{"compound": "copper selenophosphate", "space_group": "P-43m, cubic", "system": "+1% biaxial strain in the (001) plane", "method": "MGGAC", "density of states within about 0.2 eV of the Fermi energy [states/eV per atom]": 0.275}
{"compound": "LaRh2NiB", "space_group": "P4/mmm, tetragonal", "method": "HSE06", "stiffness matrix element C33 [GPa]": 268.3, "stiffness matrix element C44 [GPa]": 43.08, "polycrystalline Poisson's ratio ν (Hill average)": 0.338, "longitudinal acoustic velocity (polycrystalline average) [km s⁻¹]": 5.190, "isotropic aggregate VS [km s⁻¹]": 2.569, "elastic-constant Debye temperature TD [K]": 350.7}
{"compound": "ordered Sr0.8Ca0.2S", "space_group": "I4/mmm, tetragonal", "method": "GW (G0W0 from PBEsol)", "computed E_gap [eV]": 3.9}
{"compound": "Ag4Si", "space_group": "I-42m, tetragonal", "method": "PBEsol", "softest optical mode frequency at q = 0 (negative if unstable) [1/cm]": 51.82}
{"compound": "PoAlGaTe4", "space_group": "I-4, tetragonal", "method": "PBEsol", "me* [m0]": 0.20}
{"compound": "CdHgSeTe", "space_group": "Pm, monoclinic", "method": "HSE06", "formation energy [eV per atom]": -0.5}
{"compound": "NbPd4", "space_group": "I4/m, tetragonal", "method": "MS2", "remark": "doubtful: it includes the strain energy of another functional's geometry", "formation energy [eV per atom]": -0.4}
{"compound": "α-NbPd3", "system": "-1.5% biaxial strain in the (110) plane, other dimensions held", "method": "PET-OMat-S (machine-learned potential)", "remark": "without LO-TO splitting", "top zone-centre optical mode [1/cm]": 215}
{"compound": "Ba3MoO6", "space_group": "C2/m, monoclinic", "method": "HSE06", "me* [m0]": 0.80}
{"compound": "GaAl3SbAs3", "space_group": "R3m, rhombohedral", "system": "-3.6% uniaxial strain along [1-100]", "method": "SCAN+rVV10", "strain-induced change in total energy [meV atom⁻¹]": 10.76, "uniaxial normal stress (compression negative) [GPa]": -4.046}
{"compound": "Sn2AsTe", "space_group": "R-3m, rhombohedral", "method": "HSE06", "formation energy [eV per atom]": -0.1}
{"compound": "rocksalt lead telluride", "space_group": "Fm-3m, cubic", "system": "+2.25% uniaxial strain along [110], other dimensions held", "method": "r2SCAN+SOC", "strain-induced change in total energy [meV atom⁻¹]": 3.813, "uniaxial normal stress (compression negative) [GPa]": 1.525}
{"compound": "Cu2HgGeS2Te2", "space_group": "Fmm2", "system": "+0.8% biaxial strain in the (010) plane", "method": "HSE06", "remark": "doubtful", "computed direct gap Eg,dir [eV]": 0.627}
{"compound": "Cd3Zn3S2Se4", "space_group": "P3m1, trigonal", "system": "+0.8% uniaxial strain along [1-100]", "method": "PET-OMat-S (machine-learned potential)", "strain-induced change in total energy [meV atom⁻¹]": 0.285, "uniaxial normal stress (compression negative) [GPa]": 0.439}
{"compound": "Ca2RhCuGa", "space_group": "Imm2, orthorhombic", "system": "at 2 GPa", "method": "HSE06", "remark": "without LO-TO splitting", "top zone-centre optical mode [1/cm]": 239}
{"compound": "Nb3MoAl2C2", "space_group": "P3m1, trigonal", "method": "HSE03", "computed E_gap [eV]": 0.0}